crystal, space group, method, remark, maximum site-projected spin moment [μB], VRH Poisson's ratio
CaNiO3, Pm-3m, GGA-PBEsol, doubtful, 0.303, 0.412